DFT results

binary-encounter-Bethe (BEB) theory on Hartree-Fock orbitals with an ωB97M-V threshold gives gaseous SnCl4(NMe3) (name: tetrachloro(trimethylamine)tin) (remark: not checked against measurements) a total cross section for ionization by electron impact at 100 eV of 24.4 Å², a total cross section for ionization by electron impact at 200 eV of 19.0 Å², a total cross section for ionization by electron impact at 500 eV of 11.0 Å² and a total cross section for ionization by electron impact at 1000 eV of 6.63 Å². LAK + Boltzmann transport with a constant mean free path predicts that CaAu<sub>4</sub>Cd<sub>2</sub> in I4/mmm, #139 (r²SCAN geometry) (remark: the same calculation in r2SCAN missed its lab check; a component's sign depends on the scattering that is assumed) has an ordinary R<sub>H</sub> at 295 K (H ∥ a, low-field limit, negative if electron-like) of -0.357 ×10⁻¹⁰ m³/C, a R<sub>H</sub> (ordinary, B → 0, B ∥ c, T = 295 K, negative if electron-like) of 2.28 ×10⁻¹⁰ m³/C and an ordinary Hall effect (OHE) coefficient averaged over orientations at 295 K (weak field, negative for electrons) of 0.522 ×10⁻¹⁰ m³/C. RPBE//rev-vdW-DF2 gives the reaction Rh(EtCp)* → Rh(cyclo[C(CHCH3)CHCHCHCH])* + H* on Rh(111) precovered with 3.0 I per nm² (1.01 nm² surface supercell) (remark: this method puts whole depositions too far uphill) a reaction energy at infinite separation of the adsorbed species of 0.49 eV. ωB97M(2)//PBE0-D3(BJ) gives the gas-phase reaction ZrI(OMe)3 → Zr(OMe)3 + I (remark: not checked against measurements) a BDE at 298 K of 361.4 kJ/mol.